| crystal | case | method | remark | charge state stable throughout the band gap of Si0.75Ge0.25 [e] |
|---|---|---|---|---|
| an O vacancy with added 2 F near the interface of SiO2 on Si0.75Ge0.25(001) strained to Si | 5.6 Å into the amorphous SiO2 from interface 1 | r2SCAN meta-GGA | one site in one model; shallow levels aren't counted; its depth differs with its charge | 0.00 |